DFT results

| Crystal | Symmetry | Functional | avg. NN distance at the Ta site (16 neighbors) [angstrom] |
|---|---|---|---|
| Ta2CoNiSi4 | No. 6 | DFT (r2SCAN) | 2.917 |